DFT results

According to r2SCAN+rVV10, Rb₃TiBr₇ (#8) has a V_zz(Ti) of 2.12 ×10²¹ V/m², an asymmetry parameter of the electric field gradient at Ti of 0.10, an absolute value of eQV_zz/h at the titanium nucleus of 12.6 MHz and a Ti NQR frequency ν_NQR (highest line) of 2.71 MHz.
According to r2SCAN+rVV10, Cs₅HgBi₂ (#15) has a V_zz(Bi) of 52.4 ×10²¹ V/m², an asymmetry parameter of the electric field gradient at Bi of 0.22, an absolute value of eQV_zz/h at the bismuth nucleus of 535 MHz and a Bi NQR frequency ν_NQR (highest line) of 88.7 MHz.
At the r2SCAN level, BaCm2F8 (C2/m) shows a V_zz(Ba) of 5.39 ×10²¹ V/m², an asymmetry parameter of the electric field gradient at Ba of 0.26, an absolute value of eQV_zz/h at the barium nucleus of 30.8 MHz and a Ba NQR frequency ν_NQR (highest line) of 15.6 MHz.
According to r2SCAN+rVV10, CaMg3Bi3 (R-3) has a V_zz(Ca) of 0.24 ×10²¹ V/m², an asymmetry parameter of the electric field gradient at Ca of 0.00, an absolute value of eQV_zz/h at the calcium nucleus of 0.237 MHz, a Ca NQR frequency ν_NQR (highest line) of 0.051 MHz, a V_zz(Mg) of -0.30 ×10²¹ V/m² and an asymmetry parameter of the electric field gradient at Mg of 0.54.
At the r2SCAN+rVV10 level, K4AuOCl (Cmcm) shows a V_zz(O) of 1.49 ×10²¹ V/m², an asymmetry parameter of the electric field gradient at O of 0.09, an absolute value of eQV_zz/h at the oxygen nucleus of 0.921 MHz, an O NQR frequency ν_NQR (highest line) of 0.276 MHz, a V_zz(Cl) of -0.86 ×10²¹ V/m² and an asymmetry parameter of the electric field gradient at Cl of 0.26.
At the r2SCAN+U+rVV10 level, Li2CuPuCl8 (P-1) shows a V_zz(Li) of 0.079 ×10²¹ V/m², an asymmetry parameter of the electric field gradient at Li of 0.69, an absolute value of eQV_zz/h at the lithium nucleus of 0.077 MHz, a Li NQR frequency ν_NQR (highest line) of 0.041 MHz, a V_zz(Cu) of -15.1 ×10²¹ V/m² and an asymmetry parameter of the electric field gradient at Cu of 0.05.
At the r2SCAN level, Ca₂Pt₂Ag (#15) shows a V_zz(Ca) of 2.37 ×10²¹ V/m², an asymmetry parameter of the electric field gradient at Ca of 0.52, an absolute value of eQV_zz/h at the calcium nucleus of 2.34 MHz, a Ca NQR frequency ν_NQR (highest line) of 0.487 MHz, a V_zz(Ag) of -11.7 ×10²¹ V/m² and an asymmetry parameter of the electric field gradient at Ag of 0.23.
At the r2SCAN level, Sc₂Co₃Zn (#166) shows a V_zz(Sc) of -0.93 ×10²¹ V/m², an asymmetry parameter of the electric field gradient at Sc of 0.00, an absolute value of eQV_zz/h at the scandium nucleus of 4.93 MHz, a Sc NQR frequency ν_NQR (highest line) of 1.06 MHz, a V_zz(Co) of 1.16 ×10²¹ V/m² and an asymmetry parameter of the electric field gradient at Co of 0.17.
At the r2SCAN level, La3RuAl3Sn2 (P-62m) shows a V_zz(Sn) of -18.3 ×10²¹ V/m² and an asymmetry parameter of the electric field gradient at Sn of 0.00.
At the r2SCAN level, Hf2MoZn (P4/mmm) shows a V_zz(Hf) of 14.1 ×10²¹ V/m², an asymmetry parameter of the electric field gradient at Hf of 0.15, an absolute value of eQV_zz/h at the hafnium nucleus of 1147 MHz, a Hf NQR frequency ν_NQR (highest line) of 245 MHz, a V_zz(Mo) of -8.23 ×10²¹ V/m² and an asymmetry parameter of the electric field gradient at Mo of 0.00.
At the r2SCAN level, cubic rubidium cadmium trifluoride (#221) shows a V_zz(Rb) of 0.00 ×10²¹ V/m², a V_zz(Cd) of 0.00 ×10²¹ V/m², a V_zz(F) of 7.90 ×10²¹ V/m² and an asymmetry parameter of the electric field gradient at F of 0.00.
At the r2SCAN level, Sr₃MgPtO₆ (#167) shows a V_zz(Sr) of 3.91 ×10²¹ V/m², an asymmetry parameter of the electric field gradient at Sr of 0.15, an absolute value of eQV_zz/h at the strontium nucleus of 28.9 MHz, a Sr NQR frequency ν_NQR (highest line) of 4.80 MHz, a V_zz(Mg) of -1.17 ×10²¹ V/m² and an asymmetry parameter of the electric field gradient at Mg of 0.00.
According to r2SCAN, MgZrCu (#107) has a V_zz(Mg) of -0.82 ×10²¹ V/m², an asymmetry parameter of the electric field gradient at Mg of 0.00, an absolute value of eQV_zz/h at the magnesium nucleus of 3.93 MHz, a Mg NQR frequency ν_NQR (highest line) of 1.18 MHz, a V_zz(Zr) of 0.59 ×10²¹ V/m² and an asymmetry parameter of the electric field gradient at Zr of 0.00.
At the r2SCAN+rVV10 level, NaCmCl4 (P-1) shows a V_zz(Na) of -0.23 ×10²¹ V/m², an asymmetry parameter of the electric field gradient at Na of 0.60, an absolute value of eQV_zz/h at the sodium nucleus of 0.571 MHz and a Na NQR frequency ν_NQR (highest line) of 0.302 MHz.
At the r2SCAN level, BaNiCuP2 (I-4m2) shows a V_zz(Ba) of -4.04 ×10²¹ V/m², an asymmetry parameter of the electric field gradient at Ba of 0.00, an absolute value of eQV_zz/h at the barium nucleus of 23.1 MHz, a Ba NQR frequency ν_NQR (highest line) of 11.5 MHz, a V_zz(Ni) of 1.19 ×10²¹ V/m² and an asymmetry parameter of the electric field gradient at Ni of 0.00.
At the r2SCAN level, Zr₃Ni₂Cu₄ (#189) shows a V_zz(Zr) of -3.39 ×10²¹ V/m², an asymmetry parameter of the electric field gradient at Zr of 0.23, an absolute value of eQV_zz/h at the zirconium nucleus of 14.4 MHz, a Zr NQR frequency ν_NQR (highest line) of 4.28 MHz, a V_zz(Ni) of 6.10 ×10²¹ V/m² and an asymmetry parameter of the electric field gradient at Ni of 0.00.
At the r2SCAN level, Ta₄Co₄Si₇ (#139) shows a V_zz(Co) of -1.10 ×10²¹ V/m², an asymmetry parameter of the electric field gradient at Co of 0.60, an absolute value of eQV_zz/h at the cobalt nucleus of 11.1 MHz and a Co NQR frequency ν_NQR (highest line) of 2.30 MHz.
At the r2SCAN level, iron trialuminide (#63) shows a V_zz(Fe) of -3.94 ×10²¹ V/m² and an asymmetry parameter of the electric field gradient at Fe of 0.05.
According to r2SCAN+rVV10, CH5MnO4P (Pnma) has a V_zz(Mn) of 1.47 ×10²¹ V/m², an asymmetry parameter of the electric field gradient at Mn of 0.93, an absolute value of eQV_zz/h at the manganese nucleus of 11.7 MHz, a Mn NQR frequency ν_NQR (highest line) of 3.13 MHz, a V_zz(C) of -0.068 ×10²¹ V/m² and an asymmetry parameter of the electric field gradient at C of 0.86.
At the r2SCAN+rVV10 level, In₂HfI₄Br₂ (#12) shows a V_zz(In) of -1.08 ×10²¹ V/m², an asymmetry parameter of the electric field gradient at In of 0.10, an absolute value of eQV_zz/h at the indium nucleus of 20.2 MHz, an In NQR frequency ν_NQR (highest line) of 3.36 MHz, a V_zz(Hf) of -15.5 ×10²¹ V/m² and an asymmetry parameter of the electric field gradient at Hf of 0.13.
According to r2SCAN+rVV10, CrGeOS (#38) has a V_zz(Cr) of 2.45 ×10²¹ V/m², an asymmetry parameter of the electric field gradient at Cr of 0.75, an absolute value of eQV_zz/h at the chromium nucleus of 8.87 MHz, a Cr NQR frequency ν_NQR (highest line) of 4.83 MHz, a V_zz(Ge) of 3.00 ×10²¹ V/m² and an asymmetry parameter of the electric field gradient at Ge of 0.26.
According to r2SCAN, SrCaPdSi₃ (#69) has a V_zz(Sr) of -2.80 ×10²¹ V/m², an asymmetry parameter of the electric field gradient at Sr of 0.69, an absolute value of eQV_zz/h at the strontium nucleus of 20.7 MHz, a Sr NQR frequency ν_NQR (highest line) of 3.31 MHz, a V_zz(Ca) of 0.76 ×10²¹ V/m² and an asymmetry parameter of the electric field gradient at Ca of 0.83.
According to r2SCAN, Au₄Sn₂Sb (#11) has a V_zz(Sb) of 9.63 ×10²¹ V/m², an asymmetry parameter of the electric field gradient at Sb of 0.80, an absolute value of eQV_zz/h at the antimony nucleus of 126 MHz and a Sb NQR frequency ν_NQR (highest line) of 34.6 MHz.
According to r2SCAN+rVV10, AuSbTe (#14) has a V_zz(Sb) of 21.1 ×10²¹ V/m², an asymmetry parameter of the electric field gradient at Sb of 0.24, an absolute value of eQV_zz/h at the antimony nucleus of 277 MHz, a Sb NQR frequency ν_NQR (highest line) of 82.1 MHz, a V_zz(Te) of 26.5 ×10²¹ V/m² and an asymmetry parameter of the electric field gradient at Te of 0.60.